{"compound": "m-HfO2", "system": "Sn–S complex (SnHf–SO), charge -1, spin 1/2, on the O site with 3 Hf at a mean 2.08 Å, about C1 symmetry, nucleus: Hf with 7 O at 2.06 to 2.20 Å, 3.88 Å from the atom with the most spin", "method": "DD-PBE0 on HSE06 geometries", "remark": "this charge is never the stable one; the isotropic part lacks core polarization", "isotropic hyperfine coupling constant of ¹⁷⁷Hf [MHz]": 11.9, "dipolar ¹⁷⁷Hf hyperfine coupling constant T (A∥ = a_iso + 2T) [MHz]": 0.99}